alpha-CV2; r²SCAN-L; density of states within about 0.4 eV of the Fermi level 0.642 states/eV per atom
K2MgCl2I2 (I4/mmm); G0W0+BSE; reflectance at 589 nm 8.779 %; refractive index at 589 nm 1.842
Ca2MnO3Br (P4/nmm); rVV10 (remark: not the ground state); formation energy -2.55 eV per atom
NbIr2Co (Amm2); MACE-MPA-0 (machine-learned potential); shear modulus (Hill average) 136.2 GPa; Young's modulus (Hill average) 354.2 GPa; Poisson's ratio (Hill average) 0.300; longitudinal speed of sound in a polycrystal 5.527 km/s; transverse speed of sound in a polycrystal 2.955 km/s; elastic Debye temperature 405.1 K
Cu3AsSe4 (I-42m), (110)-plane biaxial strain: +0.5%; DFT-r2SCAN; density of states within about 0.2 eV of the Fermi level 0.264 states/eV per atom; energy relative to the unstrained cell 0.331 meV/atom; mean in-plane stress, positive in tension 0.566 GPa
PdSeBr (C2/m); DFT-PBEsol (remark: doubtful: it includes the strain energy of another functional's geometry); formation energy -0.37 eV per atom
Ta4MoIr3 (I4/mmm); DFT-PBEsol; density of states within about 0.2 eV of the Fermi level 0.911 states/eV per atom
PbCd6Te7 (R3m); PET-OMat-S (machine-learned potential) (remark: without LO-TO splitting); highest zone-center phonon frequency 143 cm⁻¹